Computed values

Q: What does ωB97M-V//ωB97X-D3(BJ) give for the gas-phase dissociation Te(NMe2)2⁺ → Te(NMe2)⁺ + NMe2 (remark: not checked against measurements; spin-contaminated)?
A: The dissociation energy at 0 K is 2.12 eV.